Computed values

[DFT (r2SCAN)] titanium phosphide (TiP) [P63/mmc]: (1/ρ)(dρ/dT) at 300 K = 0.41 % per K, ρ(77 K) = 2.1 uOhm cm, 8 nm wire resistivity at 300 K along the best of three axes = 43 uOhm cm, electronic mean free path λ at T = 300 K weighted by contribution to the current = 8.5 nm, Drude relaxation time at 300 K = 22 fs, electronic thermal conductivity LσT at 300 K (Wiedemann–Franz) = 27 W/m-K
[DFT (r2SCAN)] BaPtGe3 [I4mm]: (1/ρ)(dρ/dT) at 300 K = 0.36 % per K, ρ(77 K) = 3.6 uOhm cm, 8 nm wire resistivity at 300 K along the best of three axes = 38 uOhm cm, electronic mean free path λ at T = 300 K weighted by contribution to the current = 9.2 nm, Drude relaxation time at 300 K = 11 fs, electronic thermal conductivity LσT at 300 K (Wiedemann–Franz) = 35 W/m-K
[DFT (r2SCAN)] intermetallic TmCu2In [Fm-3m]: (1/ρ)(dρ/dT) at 300 K = 0.35 % per K, ρ(77 K) = 3.0 uOhm cm, 8 nm wire resistivity at 300 K along the best of three axes = 27 uOhm cm, electronic mean free path λ at T = 300 K weighted by contribution to the current = 9.9 nm, Drude relaxation time at 300 K = 12 fs, electronic thermal conductivity LσT at 300 K (Wiedemann–Franz) = 49 W/m-K
[DFT (r2SCAN)] Ti2GeSi [Amm2]: (1/ρ)(dρ/dT) at 300 K = 0.40 % per K, ρ(77 K) = 2.4 uOhm cm, 8 nm wire resistivity at 300 K along the best of three axes = 48 uOhm cm, electronic mean free path λ at T = 300 K weighted by contribution to the current = 12 nm, Drude relaxation time at 300 K = 29 fs, electronic thermal conductivity LσT at 300 K (Wiedemann–Franz) = 29 W/m-K
[DFT (r2SCAN)] hafnium zirconium boride (HfZr2B6) [P6/mmm]: (1/ρ)(dρ/dT) at 300 K = 0.51 % per K, ρ(77 K) = 0.31 uOhm cm, 8 nm wire resistivity at 300 K along the best of three axes = 28 uOhm cm, electronic mean free path λ at T = 300 K weighted by contribution to the current = 46 nm, Drude relaxation time at 300 K = 45 fs, electronic thermal conductivity LσT at 300 K (Wiedemann–Franz) = 140 W/m-K
[DFT (r2SCAN)] niobium germanide (Nb5Ge3) [I4/mcm]: (1/ρ)(dρ/dT) at 300 K = 0.37 % per K, ρ(77 K) = 4.5 uOhm cm, 8 nm wire resistivity at 300 K along the best of three axes = 51 uOhm cm, electronic mean free path λ at T = 300 K weighted by contribution to the current = 5.5 nm, Drude relaxation time at 300 K = 10 fs, electronic thermal conductivity LσT at 300 K (Wiedemann–Franz) = 21 W/m-K
[DFT (r2SCAN)] antifluorite Ir2P: (1/ρ)(dρ/dT) at 300 K = 0.37 % per K, ρ(77 K) = 0.63 uOhm cm, 8 nm wire resistivity at 300 K along the best of three axes = 13 uOhm cm, electronic mean free path λ at T = 300 K weighted by contribution to the current = 24 nm, Drude relaxation time at 300 K = 20 fs, electronic thermal conductivity LσT at 300 K (Wiedemann–Franz) = 190 W/m-K
[DFT (r2SCAN)] MAX-phase GaTi2C: (1/ρ)(dρ/dT) at 300 K = 0.42 % per K, ρ(77 K) = 1.6 uOhm cm, 8 nm wire resistivity at 300 K along the best of three axes = 19 uOhm cm, electronic mean free path λ at T = 300 K weighted by contribution to the current = 12 nm, Drude relaxation time at 300 K = 22 fs, electronic thermal conductivity LσT at 300 K (Wiedemann–Franz) = 50 W/m-K
[DFT (r2SCAN)] barium palladium platinum antimonide (BaPdPtSb2) [I4/mmm]: (1/ρ)(dρ/dT) at 300 K = 0.35 % per K, ρ(77 K) = 7.4 uOhm cm, 8 nm wire resistivity at 300 K along the best of three axes = 45 uOhm cm, electronic mean free path λ at T = 300 K weighted by contribution to the current = 8.1 nm, Drude relaxation time at 300 K = 9.6 fs, electronic thermal conductivity LσT at 300 K (Wiedemann–Franz) = 20 W/m-K
[DFT (r2SCAN)] intermetallic TaGa2Al [I-4m2]: (1/ρ)(dρ/dT) at 300 K = 0.38 % per K, ρ(77 K) = 3.4 uOhm cm, 8 nm wire resistivity at 300 K along the best of three axes = 90 uOhm cm, electronic mean free path λ at T = 300 K weighted by contribution to the current = 27 nm, Drude relaxation time at 300 K = 39 fs, electronic thermal conductivity LσT at 300 K (Wiedemann–Franz) = 27 W/m-K
[PBEsol+SOC] strontium platinum germanide (SrPtGe3) [I4mm]: (1/ρ)(dρ/dT) at 300 K = 0.36 % per K, ρ(77 K) = 3.8 uOhm cm, 8 nm wire resistivity at 300 K along the best of three axes = 42 uOhm cm, electronic mean free path λ at T = 300 K weighted by contribution to the current = 9.0 nm, Drude relaxation time at 300 K = 11 fs, electronic thermal conductivity LσT at 300 K (Wiedemann–Franz) = 33 W/m-K
[DFT (r2SCAN)] Ge5Te6 [R-3m]: (1/ρ)(dρ/dT) at 300 K = 0.34 % per K, ρ(77 K) = 23 uOhm cm, 8 nm wire resistivity at 300 K along the best of three axes = 110 uOhm cm, electronic mean free path λ at T = 300 K weighted by contribution to the current = 2.8 nm, Drude relaxation time at 300 K = 4.8 fs, electronic thermal conductivity LσT at 300 K (Wiedemann–Franz) = 6.9 W/m-K